DFT results

| Compound | Case | Theory | Remark | Et − Ev (+1/0), Ge [eV] | Trap depth below the Ge conduction band, +1/0 transition [eV] | E(+1/0) − EV, with EV of amorphous GeO2 [eV] | (+1/0) charge transition level below the CBM of amorphous GeO2 [eV] | Et − Ev (0/-1), Ge [eV] | Trap depth below the Ge conduction band, 0/-1 transition [eV] |
|---|---|---|---|---|---|---|---|---|---|
| interstitial H near the interface of GeO2 on Ge(111) | 1.2 Å into the amorphous GeO2 from interface 1, bonded to 1 O at charge +1, bonded to 1 O at charge -1 | HSE06 | one site in one model; a metastable level; the H stays a proton, with its electrons on the stack's own atoms; this method missed its lab check | 0.67 | 0.00 | 4.00 | 1.19 | 0.44 | 0.23 |